Task: estimate the PET-MAD result for TiVB₃ (Pmma) (temperature: 1600).
Answer: linear thermal expansivity α averaged over 300–1600 K in MD with a foundation potential 9.5 ppm/°C and thermal expansion anisotropy (max − min over the cell axes) from 300 K to 1600 K in MD with a universal interatomic potential 3.0 ppm/°C

Q: What does PET-MAD give for W2BeB2 (Immm) (temperature: 1600)?
A: The linear thermal expansivity α averaged over 300–1600 K in MD with a foundation potential is 9.5 ppm/°C and the thermal expansion anisotropy (max − min over the cell axes) from 300 K to 1600 K in MD with a universal interatomic potential is 3.1 ppm/°C.

Q: What does PET-MAD give for Ba₂SrTeO₆ (R3̄) (temperature: 1600)?
A: The linear thermal expansivity α averaged over 300–1600 K in MD with a foundation potential is 12.9 ppm/°C.

Q: What does PET-MAD give for ordered Ba₂Ge₀.₅Si₀.₅O₂ (Pmn2₁) (temperature: 1600)?
A: The linear thermal expansivity α averaged over 300–1600 K in MD with a foundation potential is 28.1 ppm/°C and the thermal expansion anisotropy (max − min over the cell axes) from 300 K to 1600 K in MD with a universal interatomic potential is 62.8 ppm/°C.